1. NdRhIn$_{5}$ [#123]: r2SCAN real part of the dielectric function at 633 nm 0.52, absorptive part ε$_{2}$ of the complex permittivity for 633 nm light 26
2. HfNiAl$_{2}$ [#63]: r2SCAN real part of the dielectric function at 633 nm 0.98, absorptive part ε$_{2}$ of the complex permittivity for 633 nm light 23
3. BaIr$_{4}$Bi$_{12}$ [#204]: r2SCAN+rVV10 real part of the dielectric function at 633 nm 6.9, absorptive part ε$_{2}$ of the complex permittivity for 633 nm light 33
4. TiNbP [#62]: r2SCAN real part of the dielectric function at 633 nm 1.3, absorptive part ε$_{2}$ of the complex permittivity for 633 nm light 23
5. RhPdGa$_{2}$ [#12]: r2SCAN real part of the dielectric function at 633 nm -0.33, absorptive part ε$_{2}$ of the complex permittivity for 633 nm light 18
6. GeTaSe4 [C2/m]: r2SCAN+rVV10 real part of the dielectric function at 633 nm 4.1, absorptive part ε$_{2}$ of the complex permittivity for 633 nm light 8.8
7. SrIr$_{4}$P$_{3}$ [#123]: r2SCAN real part of the dielectric function at 633 nm 6.8, absorptive part ε$_{2}$ of the complex permittivity for 633 nm light 19
8. Sc$_{6}$Cu$_{5}$Si [#65]: r2SCAN real part of the dielectric function at 633 nm -0.77, absorptive part ε$_{2}$ of the complex permittivity for 633 nm light 11
9. hexagonal Sc3In [P63/mmc]: r2SCAN real part of the dielectric function at 633 nm -2.5, absorptive part ε$_{2}$ of the complex permittivity for 633 nm light 15
10. Ba$_{2}$GaSn$_{2}$ [#12]: r2SCAN real part of the dielectric function at 633 nm 10, absorptive part ε$_{2}$ of the complex permittivity for 633 nm light 19
11. La$_{2}$Pd$_{4}$Cu$_{3}$ [#64]: r2SCAN real part of the dielectric function at 633 nm 1.0, absorptive part ε$_{2}$ of the complex permittivity for 633 nm light 22
12. Pt$_{6}$InSb [#123]: r2SCAN real part of the dielectric function at 633 nm 12, absorptive part ε$_{2}$ of the complex permittivity for 633 nm light 38
13. Pd$_{2}$SnGe [#11]: r2SCAN real part of the dielectric function at 633 nm -3.8, absorptive part ε$_{2}$ of the complex permittivity for 633 nm light 23
14. Y$_{2}$Fe$_{3}$Co [#166]: r2SCAN real part of the dielectric function at 633 nm -4.4, absorptive part ε$_{2}$ of the complex permittivity for 633 nm light 22
15. Ni$_{5}$Cu [#65]: r2SCAN real part of the dielectric function at 633 nm -14, absorptive part ε$_{2}$ of the complex permittivity for 633 nm light 20
16. Sr$_{2}$PtAuAl$_{4}$ [#38]: r2SCAN real part of the dielectric function at 633 nm -3.8, absorptive part ε$_{2}$ of the complex permittivity for 633 nm light 12
17. Sc3HfNi4 [I4/mmm]: r2SCAN real part of the dielectric function at 633 nm 1.1, absorptive part ε$_{2}$ of the complex permittivity for 633 nm light 7.6
18. Pd4Pt5Sn4 [I4/m]: r2SCAN real part of the dielectric function at 633 nm -3.8, absorptive part ε$_{2}$ of the complex permittivity for 633 nm light 19
19. Mg$_{4}$PtAu$_{2}$ [#166]: r2SCAN real part of the dielectric function at 633 nm -12, absorptive part ε$_{2}$ of the complex permittivity for 633 nm light 20
20. HfTi$_{2}$NiRh$_{2}$Al$_{3}$ [#38]: r2SCAN real part of the dielectric function at 633 nm 3.7, absorptive part ε$_{2}$ of the complex permittivity for 633 nm light 25
21. PaNiRh$_{2}$ [#123]: r2SCAN real part of the dielectric function at 633 nm 15, absorptive part ε$_{2}$ of the complex permittivity for 633 nm light 18
22. Ti$_{3}$Pd$_{4}$ [#148]: r2SCAN real part of the dielectric function at 633 nm 4.2, absorptive part ε$_{2}$ of the complex permittivity for 633 nm light 19
23. Zr$_{8}$ON$_{2}$ [#12]: r2SCAN real part of the dielectric function at 633 nm 3.4, absorptive part ε$_{2}$ of the complex permittivity for 633 nm light 20
24. Ir$_{3}$Zn$_{2}$Ga [#65]: r2SCAN real part of the dielectric function at 633 nm 1.6, absorptive part ε$_{2}$ of the complex permittivity for 633 nm light 9.2